First-principles data

an As vacancy near the interface of Al2O3 on cation-terminated In0.5Ga0.5As(001), 1.9 Å into the In0.5Ga0.5As from interface 2, the lower cation-terminated (001) face of In0.5Ga0.5As against Al2O3, at a site bonded to 2 Ga + 2 In by HSE06 (remark: one site in one model; one charge is only metastable; includes a wider rearrangement of the stack; this method missed its lab check) → optical (vertical) defect level for charge 0 → -1, referenced to the valence band edge of In0.5Ga0.5As 1.18 eV, E_relax after vertical transition (0 → -1) 0.53 eV, optical (vertical) defect level for charge -1 → 0, referenced to the valence band edge of In0.5Ga0.5As -0.03 eV, E_relax after vertical transition (-1 → 0) 0.68 eV, mass-weighted distortion ΔQ (0/-1) 10.4 amu^½ Å